Computed values

1. HfO2 in Pca21, F on O's site next to N on O's site, charge +1, spin 1/2, on the O site with 3 Hf at a mean 2.10 Å and the O site with 3 Hf at a mean 2.10 Å, about C1 symmetry, nucleus: O with 4 Hf at 2.12 to 2.24 Å, 2.79 Å from the atom with the most spin: DD-PBE0 on HSE06 geometries (remark: the electron may be partly the host's own) ¹⁷O isotropic hyperfine coupling constant -9.37 MHz, uniaxial hyperfine constant b of the oxygen-17 nucleus (A∥ = a + 2b) -4.09 MHz, ¹⁷O quadrupole coupling constant -1.54 MHz, spin-up minus spin-down electron count in the atom's Voronoi cell 0.024 electrons